Computed values

Q: What does RPA+ on r2SCAN's orbitals give for Ca migration by the interstitial mechanism in ZnTe (zinc-blende, charge +2) (remark: this method missed its lab check)?
A: The E_mig for diffusion in three dimensions is 1.37 eV.

Task: estimate the r2SCAN result for Co3In2S2 in R-3m.
Answer: formation enthalpy -0.33 eV atom⁻¹

Q: What does r2SCAN+rVV10 give for BaCaIr2Si2 in P4mm?
A: The computed Eg^SOC is 0.00 eV.

Q: What does HSE06 give for K2CdCr2O8·2H2O(001) surface in P-1, #2 (outermost layer H, subsurface 2 O, from the bulk band edges)?
A: The CBM depth below vacuum is 3.96 eV.